Computed values

trigonal Ge3SiO8 (space group P3_221, No. 154), Al_Ge defect, site 3a at 0.27 0 2/3, in the growth that favours it most by r2SCAN with HSE06 band edges (remark: further charges may be stable) → formation energy (E_F = E_g/2) 1.15 eV
rhombohedral tellurium(VI) oxide (space group R-3c, No. 167), V_Te defect, in equilibrium with the phases into which the crystal would decompose by r2SCAN with HSE06 band edges → E_f(q = +2, E_F = E_VBM) 3.57 eV
tetragonal SrRh2Zn2 (space group I4/mmm, No. 139) by DFT-r2SCAN → energy above hull (E_hull) 70 meV/atom
tetragonal Ni9IrZn2 (space group P4/mmm, No. 123), 193Ir Mössbauer parameters by DFT-r2SCAN → nuclear quadrupole splitting of Ir -0.39 mm/s, iridium electric field gradient (V_zz) -2.54 ×10²¹ V/m², asymmetry parameter η of the Ir EFG tensor 0.00
LaAu2Zn3 (space group P6/mmm) by DFT-r2SCAN → gold electric field gradient (V_zz) -17.0 ×10²¹ V/m², asymmetry parameter η of the Au EFG tensor 0.00
monoclinic Cs4AuH2Cl (space group P2/m, No. 10) by r2SCAN+rVV10 → gold electric field gradient (V_zz) 2.01 ×10²¹ V/m², asymmetry parameter η of the Au EFG tensor 0.48, abs(C_Q) for Au 26.6 MHz, position of the highest-frequency peak in the gold NQR spectrum 13.8 MHz
antiperovskite manganese nickel nitride (space group Pm-3m, No. 221) by r2SCAN+SOC → Mn orbital moment for magnetization along the c axis 0.011 μB, μ_orb of Mn (spins ∥ a) 0.009 μB
AgMo(SO4)2 (space group C2/m) by r2SCAN+U → valence-band separation E_v1 − E_v2 within the VBM spin channel 0.03 eV
CaFe2Si2B (space group P4/mmm) by DFT-r2SCAN → Néel temperature 746 K
tetragonal CaTi2Ir2 (space group I4/mmm, No. 139) by DFT-r2SCAN → iridium electric field gradient (V_zz) -31.9 ×10²¹ V/m², asymmetry parameter η of the Ir EFG tensor 0.00, abs(C_Q) for Ir 629 MHz, position of the highest-frequency peak in the iridium NQR spectrum 314 MHz
monoclinic CuCoOS (space group P2_1/m, No. 11) by r2SCAN+SOC → magnetic anisotropy constant K 1.63 MJ/m³, MAE 0.30 meV per magnetic atom
CuAs3O8 (space group C2/m), holes by HSE06+SOC (remark: The holes are so heavy that they may hop rather than move in bands, which the calculation assumes) → thermoelectric power at 600 K and a carrier density of 1e+18 cm⁻³ 786 μV K⁻¹, thermoelectric power at 600 K and a carrier density of 1e+19 cm⁻³ 611 μV K⁻¹, thermoelectric power at 600 K and a carrier density of 1e+20 cm⁻³ 413 μV K⁻¹, thermoelectric power at 600 K and a carrier density of 1e+21 cm⁻³ 210 μV K⁻¹
orthorhombic CaPt3O6 (space group Cmmm, No. 65), V_O defect, site 8p at 0.21 0.37 0 by DFT-HSE06 → (0/−) level relative to the valence band maximum 0.33 eV, (0/−) level's depth below the conduction band minimum 0.78 eV
amorphous Sc1O0.91N0.39 on monolayer WSe2 by DFT-r2SCAN (remark: a learned potential made the glass; this method failed its lab check) → dielectric layer mass density 3.646 g/cm3, relative permittivity of the insulating film at optical frequencies 5.119
monoclinic BaAu(SeO3)2 (space group C2/c, No. 15) by DFT-r2SCAN → abs(C_Q) for Au 314 MHz, position of the highest-frequency peak in the gold NQR spectrum 159 MHz
SrIrIn4 (space group Pmma), holes by r2SCAN+SOC (remark: The undoped crystal's own electrons and holes change the coefficient by 10 μV/K or more up to 10²¹ per cm³ at 300 K, up to 10²¹ at 600 K and up to 10²¹ at 900 K, and the second set's often at heavier doping and lower temperature too. Those values hang on the overlap, and on giving electrons and holes the same relaxation time) → thermoelectric power at 600 K and a carrier density of 1e+18 cm⁻³ 5 μV K⁻¹, thermoelectric power at 600 K and a carrier density of 1e+19 cm⁻³ 5 μV K⁻¹, thermoelectric power at 600 K and a carrier density of 1e+20 cm⁻³ 5 μV K⁻¹, thermoelectric power at 600 K and a carrier density of 1e+21 cm⁻³ 4 μV K⁻¹
RbAuNpS3 (space group Cmcm), 197Au Mössbauer spectrum by r2SCAN+rVV10 → nuclear quadrupole splitting of Au -1.91 mm/s, gold electric field gradient (V_zz) -17.9 ×10²¹ V/m², asymmetry parameter η of the Au EFG tensor 0.19
tetragonal Ba2ZnF6 (space group I4/mmm, No. 139), S_F defect, site 4c at 0 0.5 0, in the growth that favours it most by r2SCAN with HSE06 band edges (remark: further charges may be stable) → E_f(q = +2, E_F = E_VBM) -0.85 eV
β-cadmium diphosphide (space group P4_32_12, No. 96), n-type conduction by HSE06+SOC → (PF/τ)_max (300 K) 9.1 ×10¹⁰ W/(m K² s), (PF/τ)_max (600 K) 19 ×10¹⁰ W/(m K² s), (PF/τ)_max (900 K) 32 ×10¹⁰ W/(m K² s)
hexagonal BiTa7O19 (space group P-6c2, No. 188), valence-band holes by r2SCAN+SOC → thermoelectric power at 300 K and a carrier density of 1e+18 cm⁻³ 688 μV K⁻¹, thermoelectric power at 300 K and a carrier density of 1e+19 cm⁻³ 490 μV K⁻¹, thermoelectric power at 300 K and a carrier density of 1e+20 cm⁻³ 296 μV K⁻¹, thermoelectric power at 300 K and a carrier density of 1e+21 cm⁻³ 110 μV K⁻¹
Sm4Pd4Si3 (space group C2/c) by DFT-r2SCAN → formation enthalpy -0.94 eV/atom
monoclinic Ca4PtAu (space group C2/c, No. 15), 197Au Mössbauer parameters by DFT-r2SCAN → nuclear quadrupole splitting of Au 0.77 mm/s, gold electric field gradient (V_zz) 7.29 ×10²¹ V/m², asymmetry parameter η of the Au EFG tensor 0.00
Sc4ZrCo (space group C2/m) by r2SCAN+SOC → orbital magnetic moment of zirconium with spins along [−0.12 0 1] -0.018 μB, orbital magnetic moment of cobalt with spins along [−0.12 0 1] 0.044 μB
tetragonal Gd2VO4(PO4) (space group I-4m2, No. 119) by r2SCAN+SOC → magnetic anisotropy constant K 0.21 MJ/m³, MAE 0.10 meV per magnetic atom
orthorhombic Cr2Pd6Au (space group Fmmm, No. 69) by r2SCAN+SOC → magnetic anisotropy constant K 1.22 MJ/m³, MAE 0.51 meV per magnetic atom
ZnZrNb2O8 (space group P2) by DFT-r2SCAN → root-mean-square displacement of Zn along one axis at 298 K 0.089 Å, root-mean-square displacement of Zr along one axis at 298 K 0.072 Å, root-mean-square displacement of Nb along one axis at 298 K 0.065 Å, root-mean-square displacement of O along one axis at 298 K 0.081 Å
monoclinic C2H4Ba2F2O6S2 (space group P2_1/c, No. 14) by r2SCAN+rVV10 and r2SCAN → conduction-band polaron mass 4.7 mₑ
tetragonal Ti2Pt2Au (space group P4/mbm, No. 127) by DFT-r2SCAN → platinum electric field gradient (V_zz) 12.5 ×10²¹ V/m², asymmetry parameter η of the Pt EFG tensor 0.34
orthorhombic AuZnAl (space group Fddd, No. 70), 197Au Mössbauer parameters by DFT-r2SCAN → nuclear quadrupole splitting of Au 1.02 mm/s, gold electric field gradient (V_zz) 9.12 ×10²¹ V/m², asymmetry parameter η of the Au EFG tensor 0.60
NdTe (100) [Fm-3m]/Cd2GeAs4 (001) [Pnma] interface by r2SCAN+rVV10 with HSE06 band edges (remark: this method failed a lab check: a barrier's change between two metals on one substrate; 4f levels left out) → n-type SBH 0.40 eV, p-type SBH 0.34 eV
tetragonal Sc2MgPt (space group P4/mmm, No. 123) by DFT-r2SCAN → platinum electric field gradient (V_zz) -13.3 ×10²¹ V/m², asymmetry parameter η of the Pt EFG tensor 0.00
La3Ge2 (space group P4/mbm) by DFT-r2SCAN → La 5d partial density of states at the Fermi level per eV per La atom 0.68